According to r²SCAN+rVV10, Rb2NaGdF6 [I4/m] (remark: the magnetic order is undecided) has a maximum local magnetic moment of 6.83 μB, a μ0M of 0.47 T and an E(lowest non-FM order) − E(FM) of 0.0 meV per magnetic atom. At the r²SCAN+U level, MgVP2O7 [C2] shows a maximum local magnetic moment of 2.27 μB, a μ0M of 0.00 T and an E(lowest non-FM order) − E(FM) of -1 meV per magnetic atom. At the r²SCAN+U level, LiCrVF6 [P-31c] shows a maximum local magnetic moment of 2.52 μB, a μ0M of 0.73 T and an E(lowest non-FM order) − E(FM) of 7 meV per magnetic atom. At the r²SCAN+U level, Mn(PO4)F [P-1] shows a maximum local magnetic moment of 2.59 μB, a μ0M of 0.45 T and an E(lowest non-FM order) − E(FM) of 3 meV per magnetic atom. According to PBE, LuVGe [I4/mmm] has a maximum local magnetic moment of 0.73 μB, a μ0M of 0.05 T and an absolute value of the spin polarization at EF of 11 %. According to r2SCAN, Fe4Co5Ga [P63/mmc] has a maximum local magnetic moment of 3.05 μB, a μ0M of 1.98 T, an absolute value of the spin polarization at EF of 100 % and an E(lowest non-FM order) − E(FM) of 48 meV per magnetic atom. According to r²SCAN+U, CaFeF6 [C2/c] (remark: the magnetic order is undecided) has a maximum local magnetic moment of 3.31 μB, a μ0M of 0.00 T and an E(lowest non-FM order) − E(FM) of 0.0 meV per magnetic atom. According to r2SCAN, Ti4Fe3Co9 [Pm-3m] has a maximum local magnetic moment of 3.13 μB, a μ0M of 1.23 T, an absolute value of the spin polarization at EF of 70 % and an E(lowest non-FM order) − E(FM) of 67 meV per magnetic atom. At the r2SCAN level, RbNaIrO4 [P2/c] shows a maximum local magnetic moment of 0.91 μB, a μ0M of 0.00 T and an E(lowest non-FM order) − E(FM) of -184 meV per magnetic atom. According to PBE, CrNi4Cu2Sb [I4/mmm] has a maximum local magnetic moment of 2.93 μB, a μ0M of 0.44 T, an absolute value of the spin polarization at EF of 16 % and an E(lowest non-FM order) − E(FM) of 63 meV per magnetic atom. According to r²SCAN+U, vanadium antimonate [I41md] has a maximum local magnetic moment of 1.53 μB, a μ0M of 0.35 T and an E(lowest non-FM order) − E(FM) of 2 meV per magnetic atom. According to PBE, U2BN [R-3m] has a maximum local magnetic moment of 0.99 μB, a μ0M of 0.00 T, an absolute value of the spin polarization at EF of 0.0 % and an E(lowest non-FM order) − E(FM) of -7 meV per magnetic atom.